Computed values

[r²SCAN+rVV10] SrSbAs [P21/m, no. 11]: interband ε_2 at 0.5 eV = 23, interband ε_2 at 0.75 eV = 21, interband ε_2 at 1 eV = 19, interband ε_2 at 1.25 eV = 30, interband ε_2 at 1.5 eV = 12, interband ε_2 at 2 eV = 6.7
[r²SCAN] ordered Mg0.5Zn1.5IrGe [P3m1, no. 156]: interband ε_2 at 3 eV = 11, interband ε_2 at 5 eV = 11
[r²SCAN] Co3Pd5 [P4/mmm]: interband ε_2 at 0.5 eV = 77, interband ε_2 at 0.75 eV = 44, interband ε_2 at 1 eV = 33, interband ε_2 at 1.25 eV = 35, interband ε_2 at 1.5 eV = 30, interband ε_2 at 2 eV = 21
[r²SCAN] Ca2Ni4AlSn3 [P-4m2, no. 115]: interband ε_2 at 3 eV = 7.5, interband ε_2 at 5 eV = 6.2